Crystal, Space group, Case, Theory, Remark, Highest-frequency Γ mode without LO–TO splitting [cm^-1]
rhombohedral AuInS2, R-3m, -, r2SCAN, without LO-TO splitting, 420
tetragonal Ta4FeCo, I422, +1.5% [110]/[001] shear strain, EAM (force field), without LO-TO splitting, 304
NaSr2LaSe4, P2/m, -1.5% biaxial strain in the (001) plane, PBEsol, without LO-TO splitting, 183
tetragonal Pd2Ni, I4/mmm, uniaxial [001] strain of +1%, PBEsol, without LO-TO splitting, 238
monoclinic Pb2MgSnSe4, P2/m, fixed Pb2CdSnSe4 cell, r2SCAN, without LO-TO splitting, 177
WNi4, I4/m, -, HSE06, without LO-TO splitting, 272
D022 VNi3, I4/mmm, -, PET-OMat-S (machine-learned potential), without LO-TO splitting, 268
KNa2LaI6, R3, +1% biaxial strain in the (0001) plane, PBEsol, without LO-TO splitting, 149